Calculated properties

transition-state theory on r2SCAN+rVV10 predicts that the reaction O-H* + WCl5 → O-WCl4* + HCl at a full inhibitor layer of acetylacetone (enol) (bound by Hacac + OH* → C5H7O2* + H2O; 3.6 per nm²) on amorphous Al2O3 with 7.2 OH per nm² (1.11 nm² cell, gas at 10 Pa) (remark: not checked against measurements; a surface atom is drawn up, over an unknown barrier; an unconfirmed saddle; one patch of a glass that a learned potential made; the slab has a lower form; with estimated vibrations) has a log₁₀ of the net reaction rate per surface site (s⁻¹) at 250 °C, side reactions ignored of -9.8, a log₁₀ of the net reaction rate per surface site (s⁻¹) at 400 °C, side reactions ignored of -7.8 and a log₁₀ of the net reaction rate per surface site (s⁻¹) at 550 °C, side reactions ignored of -6.5.
transition-state theory on rev-vdW-DF2//r2SCAN+rVV10 gives the reaction O-H* + HfCl4 → O-HfCl3* + HCl at a full inhibitor layer of acetic acid (bound by AcOH + OH* → C2H3O2* + H2O; 3.4 per nm²) on amorphous SiO2 with 4.1 OH per nm² (1.45 nm² cell, gas at 10 Pa) (remark: not checked against measurements; one patch of a glass that a learned potential made; the slab has a lower form; with estimated vibrations) a log₁₀ of the net reaction rate per surface site (s⁻¹) at 150 °C, side reactions ignored of -1.4, a log₁₀ of the net reaction rate per surface site (s⁻¹) at 250 °C, side reactions ignored of -1.1 and a log₁₀ of the net reaction rate per surface site (s⁻¹) at 350 °C, side reactions ignored of -1.1.
transition-state theory on r2SCAN+rVV10 predicts that the reaction Mo(CO)6 → MoC6O6(NH2)* (in which the surface's Si-N bond parts, with what it took from the surface in brackets) at a full inhibitor layer of acetic acid (bound by AcOH + NH2* → C2H3O2* + NH3; 4.3 per nm²), less one molecule per cell, on a-Si3N4 with 4.3 NH2/nm² and 4.3 NH/nm² (1.16 nm² cell, gas at 10 Pa) (remark: not checked against measurements; its edge-sharing tetrahedra may be unusually reactive; one patch of a glass that a learned potential made; the slab has a lower form; with estimated vibrations) has a log₁₀ of the net reaction rate per surface site (s⁻¹) at 150 °C, side reactions ignored of -12.4, a log₁₀ of the net reaction rate per surface site (s⁻¹) at 250 °C, side reactions ignored of -10.1 and a log₁₀ of the net reaction rate per surface site (s⁻¹) at 350 °C, side reactions ignored of -8.5.
transition-state theory on HSE06-D3(BJ)//r2SCAN+rVV10 predicts that the reaction C4H4N* + H2O → pyrrole + OH* at a full inhibitor layer of pyrrole (bound by pyrrole + OH* → C4H4N* + H2O; 3.3 per nm²) on a-HfO2 with a surface OH coverage of 6.7 per nm² (1.19 nm² cell, gas at 10 Pa) (remark: r2SCAN+rVV10 missed its lab check on layers' densities and losses; a higher saddle may lie on the way; one patch of a glass that a learned potential made; the loss may only thin the layer) has a log₁₀ of the net reaction rate per surface site (s⁻¹) at 150 °C, side reactions ignored of 4.5, a log₁₀ of the net reaction rate per surface site (s⁻¹) at 250 °C, side reactions ignored of 4.0, a log₁₀ of the net reaction rate per surface site (s⁻¹) at 350 °C, side reactions ignored of 3.5 and a log₁₀ of the net reaction rate per surface site (s⁻¹) at 450 °C, side reactions ignored of 3.1.
transition-state theory on rev-vdW-DF2//r2SCAN+rVV10 gives the reaction [C2H3O2]* + AlMe3 → Me* + [C2H3O2]AlMe2* (AlMe3 = trimethylaluminium) at a full inhibitor layer of acetic acid (bound by AcOH → C2H3O2* + ½ H2; 7.4 per nm²) on clean W(110) (1.48 nm² cell, gas at 10 Pa) (remark: not checked against measurements; from a constrained structure, not a true saddle; the product can fall back, so it assumes a further step that takes 1 s; the top may be a constrained point on the way into the layer; with estimated vibrations) a log₁₀ of the net reaction rate per surface site (s⁻¹) at 150 °C, side reactions ignored of -24.2, a log₁₀ of the net reaction rate per surface site (s⁻¹) at 250 °C, side reactions ignored of -22.5 and a log₁₀ of the net reaction rate per surface site (s⁻¹) at 350 °C, side reactions ignored of -21.3.
transition-state theory on r2SCAN+rVV10 gives the reaction Ru(tmm)(CO)3 → Ru(tmm)(CO)2* + CO* (Ru(tmm)(CO)3 = tricarbonyl(trimethylenemethane)ruthenium) at a full inhibitor layer of pentanenitrile (bound by BuCN → C5H8N* + ½ H2; 2.5 per nm²), less one molecule per cell, on bare Ru(0001) (1.57 nm² cell, gas at 10 Pa) (remark: not checked against measurements; a higher saddle may lie on the way; an unconfirmed saddle; the inhibitors move aside, over an unknown barrier; the product can fall back, so it assumes a further step that takes 1 s; with estimated vibrations) a log₁₀ of the net reaction rate per surface site (s⁻¹) at 150 °C, side reactions ignored of 0.3, a log₁₀ of the net reaction rate per surface site (s⁻¹) at 250 °C, side reactions ignored of 0.2 and a log₁₀ of the net reaction rate per surface site (s⁻¹) at 350 °C, side reactions ignored of 0.2.
transition-state theory on rev-vdW-DF2//r2SCAN+rVV10 gives the reaction Ru(tmm)(CO)3 → Ru(CO)3* + tmm* (Ru(tmm)(CO)3 = tricarbonyl(trimethylenemethane)ruthenium) at a full inhibitor layer of 1-octanethiol (bound by OctSH → C8H17S* + ½ H2; 6.1 per nm²) on clean Cu(111) (1.48 nm² cell, gas at 10 Pa) (remark: not checked against measurements; from a constrained structure, not a true saddle; the final products' energy is unknown; the inhibitors move aside, over an unknown barrier; with estimated vibrations) a log₁₀ of the net reaction rate per surface site (s⁻¹) at 150 °C, side reactions ignored of -103.3, a log₁₀ of the net reaction rate per surface site (s⁻¹) at 250 °C, side reactions ignored of -83.6 and a log₁₀ of the net reaction rate per surface site (s⁻¹) at 350 °C, side reactions ignored of -70.3.